First-principles data

compound; system; functional; remark; stable charge q between the valence and conduction band edges of a-InGaZn4O7 [e]
V_O with added N near the a-Al2O3/a-InGaZn4O7 interface; 0.7 Å into the amorphous Al2O3 from interface 1; r²SCAN; "one site in one model; shallow levels aren't counted"; 0.00
an O vacancy with added H and F near the interface of amorphous HfO2 on amorphous InGaZn4O7; 0.2 Å into the amorphous HfO2 from interface 1; HSE06; "one site in one model; shallow levels aren't counted; includes a wider rearrangement of the stack"; 2